First-principles data

formula & symmetry & functional & result & experiment \\
\hline
tetragonal LuSbTe & P4/nmm & DFT (r2SCAN) & magnetic moment 0.00 Bohr magnetons per atom & - \\
RbBF4 & I-42m & r2SCAN, of the electrons alone, at long wavelengths & Δn 0.013; real part of the refractive index 1.315 & RbBF4 (Pnma): refractive index 1.333 (at 589 nm) \\
RuCu2Ga3 & Cmmm & DFT (PBEsol) & intrinsic resistivity at 300 K 13.2 μΩ cm & - \\
monoclinic AlBS$_{4}$ & C2/m & time-dependent LDA & energy of the dominant peak in the electron energy-loss spectrum from time-dependent DFT 21.5 eV & - \\